Formula & Symmetry & System & Method & Density of states N(E) averaged over approximately E$_{F}$ ± 0.4 eV [states/eV per atom] \\
\hline
PtSnS$_{2}$Te$_{2}$ & Imm2 & - & N12 & 0.240 \\
GaPd$_2$SrZn & I-4m2, #119 & v$_{Sr}$ (q = 0) center, 25-atom supercell & optB88-vdW & 0.419 \\
Pa3As4 & I-43d & - & r²SCAN+rVV10 & 1.614 \\
Nb$_{14}$TaSb & P4/mmm & neutral vacant niobium site ($\mathrm{Vac_{Nb}}$) (site 5 of 5), periodic cell with 32 atoms & OFR2 & 1.148 \\